DFT results

| compound | symmetry | functional | remark | structural energy difference relative to the P213 form [meV per atom] |
|---|---|---|---|---|
| CsCl-type RuSi | Pm-3m | DFT (LDA) | doubtful: it includes the strain energy of another functional's geometry | -8.70 |
| CoSi | P63/mmc | DFT (r2SCAN) | doubtful: it includes the strain energy of another functional's geometry | 702.4 |